Computed values

Compound & Theory & Remark & Result \\
\hline
the gas-phase protolysis Mo(NH2)3Cl + NH3 → Mo(NH2)4 + HCl & ωB97M-V//ωB97X-D3(BJ) & this method missed its lab check on transition metals' reaction enthalpies & heat of reaction ΔH at 298 K 85.2 kJ/mol; molar Gibbs energy change on reaction at 100 °C and a pressure of 1 bar 97.8 kJ/mol; molar Gibbs energy change on reaction at 200 °C and a pressure of 1 bar 101.1 kJ/mol; molar Gibbs energy change on reaction at 300 °C and a pressure of 1 bar 104.4 kJ/mol; molar Gibbs energy change on reaction at 400 °C and a pressure of 1 bar 107.6 kJ/mol \\
the gas-phase silylation Ti(CH3)Cl3 + Si2Cl6 → Ti(SiCl3)(CH3)Cl2 + SiCl4 & r2SCAN-D4//ωB97X-D3(BJ) & not checked against measurements & heat of reaction ΔH at 298 K 97.7 kJ/mol \\